Calculated properties

W(110) (bare) against a-Si₃N₄ terminated by NH₂ at 4.3 per nm² and NH at 4.3 per nm², initial uptake of tetrakis(dimethylamido)hafnium after the inhibitor isopropanol (100 Pa; a full layer wherever it stays), precursor at 10 Pa; transition-state theory on rev-vdW-DF2//r2SCAN+rVV10 (no better than guessing on published processes) (remark: this method missed its lab check on sticking probabilities; first steps on ideal surfaces, not a film's selectivity; one patch of a glass that a learned potential made; the slab has a lower form; this approach missed its lab check on selectivity; uptake on Si3N4 is rough; uptake on W(110) may be too low); log10 of the uptake rate on W(110) over that on Si3N4 (150 °C): -17.8; log10 of the uptake rate on W(110) over that on Si3N4 (250 °C): -14.5; log10 of the uptake rate on W(110) over that on Si3N4 (350 °C): -12.1